[B3LYP-D4/C-PCM with 12 explicit outer waters] [TaO(OH)3(H2O)2] dissolved in water, singlet octahedral complex: average Ta=O bond length = 1.792 angstrom, mean Ta–OH bond distance = 1.976 angstrom, average Ta–OH₂ bond length = 2.311 angstrom, average number of hydrogen bonds donated to outer-sphere water molecules = 6.5, average hydrogen-bond number ⟨N_HB⟩ (donor: outer waters, acceptor: solute) = 5